* gaseous PtI2, name: platinum diiodide: ωB97X-D3(BJ) zero point energy (ZPE) 0.032 eV
* gaseous ZrF4(NMe3)⁻, doublet, anion of: tetrafluoro(trimethylamine)zirconium: ωB97X-D3(BJ) (remark: the ion is at best metastable) zero point energy (ZPE) 3.536 eV